InPb₃Pd₂ (space group Fmm2, orthorhombic); optPBE-vdW; ΔEf -0.22 eV/atom